DFT results

At the rev-vdW-DF2 level, an ordered monolayer of the thiol C8H18S (R-SH → RS* + ½ H2, R = octyl) on bare Co(0001) (3.81 molecules per nm², 1 per cell) shows a number of gauche bonds in the tails of 0 per cell, a mean number of bonds to the surface of 3 per molecule and a mean bond length from the molecule's S to the surface's Co of 2.22 Å.